Crystal & Symmetry & System & Theory & Calculated widest DOS gap near the Fermi level E$_F$ [eV] & Calculated highest occupied to lowest unoccupied eigenvalue gap [eV] \\
\hline
trirutile NiO$_6$Ta$_2$ & - & nickel-site molybdenum, 1 out of 4 & r2SCAN meta-GGA & 0.671 & 0.000 \\
AgFRaS & P4/nmm & - & HSE06 hybrid DFT & 2.253 & 2.253 \\